TaNb14Rh in P4/mmm, neutral Rh-on-Nb antisite (site 5 of 5), 32-atom cell by DFT (r2SCAN) -> mean outward displacement of first-shell atoms from the defect site -0.018 angstrom, maximum change in position of a host atom 0.049 angstrom
SrAu2In in P63/mmc, neutral In-on-Au antisite, 32-atom cell by DFT (r2SCAN) -> mean outward displacement of first-shell atoms from the defect site 0.026 angstrom, maximum change in position of a host atom 0.377 angstrom
Pb3SnS2Se2 in Cmmm, neutral Se vacancy, 32-atom cell by DFT (r2SCAN) -> mean outward displacement of first-shell atoms from the defect site -0.124 angstrom, maximum change in position of a host atom 0.326 angstrom
AlSc₂Y in P4/mmm, Al_Y⁰, calculated in a cell of 32 atoms by DFT (r2SCAN) -> mean outward displacement of first-shell atoms from the defect site -0.118 angstrom, maximum change in position of a host atom 0.184 angstrom
CsNa2H2F in Immm, neutral Na vacancy, 30-atom cell by DFT (r2SCAN) -> mean outward displacement of first-shell atoms from the defect site 0.233 angstrom, maximum change in position of a host atom 0.293 angstrom
CrV₅ in Cmmm, Va_V⁰ (site 1 of 3), calculated in a cell of 24 atoms by DFT (r2SCAN) -> mean outward displacement of first-shell atoms from the defect site -0.091 angstrom, maximum change in position of a host atom 0.138 angstrom
TiInTlF₆ in Cm, Vac_F⁰ (site 3 of 4), calculated in a cell of 36 atoms by DFT (r2SCAN) -> mean outward displacement of first-shell atoms from the defect site 0.183 angstrom, maximum change in position of a host atom 2.122 angstrom
FeGe₃ in P-1, Vac_Ge⁰ (site 2 of 3), calculated in a cell of 32 atoms by DFT (r2SCAN) (remark: doubtful) -> mean outward displacement of first-shell atoms from the defect site 0.140 angstrom, maximum change in position of a host atom 0.321 angstrom
Ta2NbFe8Ga in P3m1, neutral Ta vacancy (next to 12 Fe, 3 Ga and 1 Nb), 36-atom cell by DFT (PBEsol) (remark: doubtful) -> mean outward displacement of first-shell atoms from the defect site -0.044 angstrom, maximum change in position of a host atom 0.304 angstrom
LuSi₂TaO₈ in I-4m2, Vac_Si⁰ (site 2 of 2), calculated in a cell of 36 atoms by hybrid DFT (HSE06) -> mean outward displacement of first-shell atoms from the defect site -0.253 angstrom, maximum change in position of a host atom 0.547 angstrom
Al₃CoHf₂ in P6₃/mmc, Vac_Hf⁰, calculated in a cell of 36 atoms by DFT (PBEsol) -> mean outward displacement of first-shell atoms from the defect site 0.016 angstrom, maximum change in position of a host atom 0.153 angstrom
In₂Cu in I4₁/acd, Vac_In⁰ (11-fold site), calculated in a cell of 24 atoms by DFT (r2SCAN) -> mean outward displacement of first-shell atoms from the defect site -0.023 angstrom, maximum change in position of a host atom 0.230 angstrom
LaBiAl2O6 in R3, neutral antisite Bi on the Al sublattice (site 2 of 2), calculated in a cell of 40 atoms by hybrid DFT (HSE06) -> mean outward displacement of first-shell atoms from the defect site 0.249 angstrom, maximum change in position of a host atom 0.466 angstrom
Pb7S5Se2 in P-1, neutral Pb vacancy (site 2 of 4), 28-atom cell by DFT (r2SCAN) -> mean outward displacement of first-shell atoms from the defect site 0.131 angstrom, maximum change in position of a host atom 0.161 angstrom
SnHfS₄ in P3m1, Hf_Sn⁰ (site 1 of 2), calculated in a cell of 48 atoms by r²SCAN+D3(BJ) -> mean outward displacement of first-shell atoms from the defect site -0.005 angstrom, maximum change in position of a host atom 0.016 angstrom
Tl₃AsSe₃ in R3m, Vac_As⁰, calculated in a cell of 28 atoms by DFT (r2SCAN) -> mean outward displacement of first-shell atoms from the defect site -0.233 angstrom, maximum change in position of a host atom 0.958 angstrom
BaHBr2 in P2/m, neutral H vacancy, 32-atom cell by hybrid DFT (HSE06) -> mean outward displacement of first-shell atoms from the defect site -0.363 angstrom, maximum change in position of a host atom 0.363 angstrom
W2Ru5Co in Amm2, neutral W vacancy (site 1 of 2), 32-atom cell by DFT (r2SCAN) -> mean outward displacement of first-shell atoms from the defect site -0.034 angstrom, maximum change in position of a host atom 0.092 angstrom
Ti2VGe6 in C222, neutral Ti vacancy, 36-atom cell by DFT (r2SCAN) -> mean outward displacement of first-shell atoms from the defect site -0.033 angstrom, maximum change in position of a host atom 0.113 angstrom
Al₃InAsSb₃ in Pm, As_Sb⁰ (next to 4 Al), calculated in a cell of 32 atoms by DFT (r2SCAN) -> mean outward displacement of first-shell atoms from the defect site -0.139 angstrom, maximum change in position of a host atom 0.149 angstrom
CaAg2TeSe4 in Imma, neutral Ag vacancy (site 1 of 2), 32-atom cell by DFT (r2SCAN) -> mean outward displacement of first-shell atoms from the defect site -0.018 angstrom, maximum change in position of a host atom 0.211 angstrom
PdZr₂Si₂ in Immm, Vac_Si⁰, calculated in a cell of 35 atoms by DFT (r2SCAN) -> mean outward displacement of first-shell atoms from the defect site -0.102 angstrom, maximum change in position of a host atom 0.123 angstrom
Sc₅RbTe₈ in C2/m, Vac_Te⁰ (site 1 of 4), calculated in a cell of 28 atoms by DFT (r2SCAN) -> mean outward displacement of first-shell atoms from the defect site 0.104 angstrom, maximum change in position of a host atom 0.245 angstrom
Y₈As₃PS₄ in R-3m, As_S⁰ (site 2 of 2), calculated in a cell of 32 atoms by DFT (r2SCAN) -> mean outward displacement of first-shell atoms from the defect site 0.011 angstrom, maximum change in position of a host atom 0.025 angstrom